Simulation summary

Q: What does r²SCAN give for the (110) face of SrCu3Ge2 in C2/m (t_film = 11.6 Å)?
A: The work function is 3.40 eV.